Calculated properties

With r2SCAN+rVV10, we obtain for C12H32Cl2CuN4O8 in P-1 a magnetisation μ0M of 0.023 T.
With r²SCAN, we obtain for Sc4Nb2Sn3C3 in C2/c a heat of formation of -0.8 eV/atom.
Calculations on BaAu2SnBi in P21/m with r2SCAN+rVV10 yield a real part of the relative permittivity at 633 nm of -0.27 and an absorptive part ε2 of the complex permittivity for 633 nm light of 14.
Calculations on ErAsO4 in I41/amd with r²SCAN yield a ΔE(VB1–VB2) of 0.03 eV.
Calculations on Lu2OsPd in P4/mmm with r²SCAN yield an orbital-resolved DOS at EF for Lu 5d (eV⁻¹ per Lu atom) of 0.21, an orbital-resolved DOS at EF for Lu 4f (eV⁻¹ per Lu atom) of 0.002, an orbital-resolved DOS at EF for Os 5d (eV⁻¹ per Os atom) of 0.22 and an orbital-resolved DOS at EF for Pd 4d (eV⁻¹ per Pd atom) of 0.11.
Calculations on BaSi4O9 in P-6c2 with GW (G0W0@r2SCAN) yield a calculated energy gap of 7.7 eV.
With r²SCAN, we obtain for W3Mo5 in Im-3m an average Bader charge of W of -0.10 e and an average Bader charge of Mo of 0.06 e.
With HSE06, we obtain for Sm3NiGaS7 in P63 (remark: 4f levels left out) a calculated energy gap of 2.9 eV.
Calculations on Sc4Sb3As in Cmmm with r²SCAN yield an orbital-resolved DOS at EF for Sc 3d (eV⁻¹ per Sc atom) of 0.19, an orbital-resolved DOS at EF for Sb 5s (eV⁻¹ per Sb atom) of 0.001, an orbital-resolved DOS at EF for Sb 5p (eV⁻¹ per Sb atom) of 0.094, an orbital-resolved DOS at EF for As 4s (eV⁻¹ per As atom) of 0.00 and an orbital-resolved DOS at EF for As 4p (eV⁻¹ per As atom) of 0.062.
With r²SCAN, we obtain for LuGa2 in Imma a G of 56.3 GPa, a modulus of elasticity in tension of 139 GPa, a Poisson's ratio of 0.23, a crystallographic density Dx of 9.20 g/cm3, a bulk modulus B of 85.6 GPa and a universal anisotropy index A^U of 0.35.
Calculations on TiV3S8 in P63mc with HSE06 yield a calculated minimum direct band gap of 0.36 eV.
Calculations on Ca4Pt2Cu in R-3m with r²SCAN yield an orbital-resolved DOS at EF for Ca 3d (eV⁻¹ per Ca atom) of 0.28, an orbital-resolved DOS at EF for Pt 5d (eV⁻¹ per Pt atom) of 0.097 and an orbital-resolved DOS at EF for Cu 3d (eV⁻¹ per Cu atom) of 0.019.